Calculated properties

compound	symmetry	system	method	remark	result
InGa5Se5S	Cm	-	rev-vdW-DF2	-	theoretical bandgap 0.63 eV
NaAlSi	P4/nmm	neutral Si_Al, 24-atom host supercell	LDA	-	mean density of states in a window of roughly ±0.4 eV centred on E_F 0.172 states/eV per atom
ScWN3	P2_1/m	(0 1 0)-oriented surface, 5.2 Å thin film	TM	-	E_vac − E_VBM 4.24 eV
La2MnIr4As3	P-4m2	P_As (4-fold site), 1-in-9 replacement	PBEsol+DMFT	not the ground state	largest long-lived d-shell local moment in the paramagnetic state 3.347 μ_B; max. d-shell μ_inst 3.548 μ_B